Calculations on the gas-phase reaction SiI3OCH3 → SiIOCH3 + I2 with PBE0-D3(BJ) yield a magnitude of the imaginary vibrational wavenumber at the saddle point of 343 1/cm, a shortest Si-I distance in the transition state (breaking bond) of 2.394 Å, a longest Si-I distance in the transition state (breaking bond) of 3.663 Å and a transition-state I–I distance for the bond being formed of 3.531 Å.

With PBE0-D3(BJ), we obtain for the gas-phase reaction GaH2(vinyl) → GaH + C2H4 a modulus of the imaginary harmonic frequency of the transition structure of 1256 1/cm, a r‡(Ga···H), breaking of 1.560 Å, a r‡(Ga···C), breaking of 2.183 Å and a forming C-H bond length in the transition state of 1.689 Å.

Calculations on the gas-phase reaction Si(OiPr)4 + H2S → Si(OiPr)3(SH) + iPrOH with PBE0-D3(BJ) yield a modulus of the imaginary harmonic frequency of the transition structure of 106 1/cm, a r‡(S···H), breaking of 1.908 Å, a r‡(Si···O), breaking of 1.796 Å, a forming O-H bond length in the transition state of 1.026 Å and a forming Si-S bond length in the transition state of 2.631 Å.

Calculations on the gas-phase reaction Cd(OtBu)2 → Cd(OH)(OtBu) + Me2C=CH2 with PBE0-D3(BJ) yield a modulus of the imaginary harmonic frequency of the transition structure of 1498 1/cm, a r‡(C···H), breaking of 1.510 Å, a r‡(O···C), breaking of 1.734 Å and a forming O-H bond length in the transition state of 1.143 Å.